Calculated properties

r2SCAN gives a neutral Ta vacancy defect in Ti₂TaC₂N (No. 164) (24 atoms per supercell) a mean density of states in a window of roughly ±0.4 eV centred on EF of 0.192 states/eV per atom.